First-principles data

With r2SCAN, we obtain for Ta-site K (K$_\text{Ta}$) in orthorhombic N$_5$Ta$_3$ (8f Wyckoff site, 6 N neighbours, mean distance 2.09 Å) an unpaired-spin count for q = +4 of 0.0, an unpaired-spin count for q = +3 of 1, an unpaired-spin count for q = +2 of 0.0, an unpaired-spin count for q = -2 of 0.0 and a local magnetic moment on the K atom in charge state +3, within its PAW sphere of 0.00 Bohr magnetons.

With r2SCAN, we obtain for In-site Ag (Ag$_\text{In}$) in wurtzite InN [P6$_3$mc, hexagonal] (remark: the spin is unsure) an unpaired-spin count for q = +2 of 0.0, an unpaired-spin count for q = +1 of 3 and a local magnetic moment on the Ag atom in charge state +1, within its PAW sphere of 0.52 Bohr magnetons.

With r2SCAN, we obtain for an interstitial As atom (As$_\text{i}$) in cubic ordered Ga$_{0.25}$Al$_{0.75}$P [P$\bar{4}$3m, cubic] (alloy with an ordered atomic arrangement) (remark: the spin is unsure; a lower state may be missing; the guest may have taken a host atom's site) an unpaired-spin count for q = +4 of 1 and a local magnetic moment on the As atom in charge state +4, within its PAW sphere of 0.09 Bohr magnetons.

Calculations on B-site Au (Au$_\text{B}$) in zinc-blende BP [F$\bar{4}$3m, cubic] with r2SCAN (remark: the spin is unsure) yield an unpaired-spin count for q = +2 of 0.0, an unpaired-spin count for q = +1 of 1, an unpaired-spin count for q = 0 of 0.0, an unpaired-spin count for q = -1 of 1, a local magnetic moment on the Au atom in charge state +1, within its PAW sphere of 0.17 Bohr magnetons and a local magnetic moment on the Au atom in charge state -1, within its PAW sphere of 0.18 Bohr magnetons.

With r2SCAN+rVV10, we obtain for interstitial Fe in zinc-blende GaSb [F-43m] (remark: a lower state may be missing) an unpaired-spin count for q = +1 of 3, an unpaired-spin count for q = 0 of 2, a local magnetic moment on the Fe atom in charge state +1, within its PAW sphere of 2.84 Bohr magnetons and a local magnetic moment on the Fe atom in charge state 0, within its PAW sphere of 2.37 Bohr magnetons.

With r2SCAN, we obtain for Hf-site K (K$_\text{Hf}$) in ordered Hf$_{0.5}$Zr$_{0.5}$O$_2$ [Cmmm, orthorhombic] an unpaired-spin count for q = -2 of 1 and an unpaired-spin count for q = -3 of 0.0.

Calculations on Al-site Sc (Sc$_\text{Al}$) in monoclinic ordered In$_{0.125}$Al$_{0.875}$N [Cm, monoclinic] (ordered alloy, Wyckoff position 2a, coordinated by 4 N at an average distance of 1.91 Å) with r2SCAN yield an unpaired-spin count for q = +1 of 1 and an unpaired-spin count for q = 0 of 0.0.

Calculations on Al-site Fe (Fe$_\text{Al}$) in tetragonal ordered In$_{0.5}$Al$_{0.5}$P [P$\bar{4}$m2, tetragonal] with r2SCAN yield an unpaired-spin count for q = 0 of 5, an unpaired-spin count for q = -1 of 4, an unpaired-spin count for q = -2 of 3, a local magnetic moment on the Fe atom in charge state 0, within its PAW sphere of 3.59 Bohr magnetons, a local magnetic moment on the Fe atom in charge state -1, within its PAW sphere of 3.24 Bohr magnetons and a local magnetic moment on the Fe atom in charge state -2, within its PAW sphere of 2.63 Bohr magnetons.